Simulation summary

ωB97M-V//r²SCAN+rVV10 gives SiHCl3 adsorbed on a-SiO2 with a surface OH coverage of 4.1 per nm² (1.45 nm² surface unit cell) (remark: not checked against measurements; one patch of a glass that a learned potential made; the slab has a lower form) a molecular adsorption energy (negative if bound) of -0.68 eV.